First-principles data

Crystal; Case; Theory; Remark; Hf 4f7/2 core-level shift with respect to the substrate line [eV]
fluorinated monoclinic HfO2(-111), with 18.3 F per nm²; "surface Hf atom (bonded to 5 F and 3 O; 2.0 Å below the adsorbate-free surface's top heavy atom) beside intact adsorbed SiMe3(OMe), coverage 0.76 per nm²"; HSE06 ΔSCF on r²SCAN+rVV10 geometries; "its lab check passed, but had no case like this; the surface is metastable, as it has a lower form; a bond of the surface opens; less sure for a transition metal in a compound"; 0.81